First-principles data

| Crystal | Space group | Case | Theory | Fe–Se nearest-neighbour bond length for charge +2 [Å] | Fe–Zn nearest-neighbour bond length for charge +1 [Å] |
|---|---|---|---|---|---|
| zinc-blende ZnSe | F-43m | interstitial Fe | DD-RSH-CAM | 2.47 | 2.61 |